Task: estimate the r2SCAN result for the (110) surface of Heusler TiAlRu2 (Fm-3m) (4.3 Å film).
Answer: E_vac − E_F 4.6 eV

Task: estimate the PBE+D3 result for the (10-10) surface of ZnAl2 (P-3m1) (7.3 Å film).
Answer: E_vac − E_F 4.1 eV

Q: What does PBE give for Si2 Ti1 Zr1(010) (Pmn21) (6.8 Å film)?
A: The E_vac − E_F is 2.7 eV.

Q: What does PBE+D3(BJ) give for C1 Ga2 O1(11-20) (P3m1) (10.0 Å film)?
A: The E_vac − E_F is 4.8 eV.

Q: What does LDA give for Fe1 H1 Se2(010) (Pnnm) (5.9 Å film)?
A: The E_vac − E_F is 5.1 eV.

Q: What does optB88-vdW give for C1 N2 Nb2 Ti1(010) (Imm2) (6.5 Å film)?
A: The E_vac − E_F is 3.4 eV.

Q: What does PBEsol+D3(BJ) give for Bi-site Zn (ZnBi) in a sheet of dibismuth tritelluride (7.14% Zn) (remark: doubtful)?
A: The E_vac − E_F is 5.3 eV.

Task: estimate the rVV10 result for a sheet of TaSTe (R3m) (2 layers) (remark: doubtful).
Answer: E_vac − E_F 5.0 eV

Task: estimate the PBE+D3(BJ) result for the (100) surface of Li3AlGa2O6 (C2/m) (8.4 Å film).
Answer: E_vac − E_F 5.1 eV

Q: What does PBE give for Hf1 Si2 Ti1(010) (Pmc21) (10.3 Å film)?
A: The E_vac − E_F is 3.9 eV.

Q: What does r2SCAN give for an atomically thin sheet of P1 S3 Ti1 (R-3) (3 layers) (remark: doubtful)?
A: The E_vac − E_F is 4.1 eV.

Task: estimate the PBEsol result for scandium monophosphide(11-20) (P63/mmc) (7.4 Å film).
Answer: E_vac − E_F 4.2 eV